Simulation summary

compound  space group  system  method  remark  result
Ni8 Zr1  #139  magnetic ordering: ferromagnetic  GGA-PBEsol  -  calculated energy band gap 0.00 eV
Co4 La1 Si1  #65  -  PBEsol+SOC  -  calculated energy band gap 0.00 eV
B4 Cr1 W1  #191  -  GGA-PBEsol  -  density of electronic states g(E) within roughly 0.4 eV on either side of the Fermi level 0.566 states/eV per atom; near-EF spin polarization 26.62 %; maximum site-projected spin moment 1.197 Bohr magnetons
Zn2SiO4-II  -  -1% [001] uniaxial strain  GGA-PBEsol  -  conduction-band effective mass 0.33 mₑ
CaBe2Ge2-type UCo2P2  -  -  DFT-LDA  -  net magnetization 0.41 μ_B/atom
Be7 Cd1 S5 Se3  #156  -  HSE  doubtful: it includes the strain energy of another functional's geometry  enthalpy of formation -0.97 eV per atom
Cu2 Nb1 Sn4 Zr1  #35  Cmm2 atomic arrangement  SevenNet-0 (machine-learned potential)  -  enthalpy of formation -0.10 eV per atom
MgBeZn4S6  Cm  -  HSE  -  calculated Eg (direct) 3.865 eV; reciprocal of the direction-averaged inverse hole effective mass 0.570 mₑ
Ag2 Ge1 S3  #9  -  SevenNet-l3i5 (machine-learned potential)  -  vt (polycrystal) 1.661 km/s; Debye temperature (elastic) 196.2 K
Lu1 N2 Y1  #164  biaxially strained by +2.4% in the (0001) plane, cell otherwise fixed  SCAN0  -  calculated Eg (direct) 2.641 eV
F5 Sr1 Y1  #123  -  WC  doubtful: it includes the strain energy of another functional's geometry  enthalpy of formation -4.21 eV per atom
Ag1 Au2 Bi2 In1  #115  -  r²SCAN  -  density of electronic states g(E) within roughly 0.2 eV on either side of the Fermi level 0.371 states/eV per atom